argutite (GeO$_{2}$), Ru on the Ge site (RuGe), charge +1, spin 3/2, about D2h symmetry, nucleus: Ge with 6 O at 1.87 to 1.95 Å, 3.48 Å from the atom with the most spin, mean of 4 alike; DD-PBE0 on HSE06 geometries (remark: the sign means little, as η is near 1); e²qQ/h of ⁷³Ge: 19.8 MHz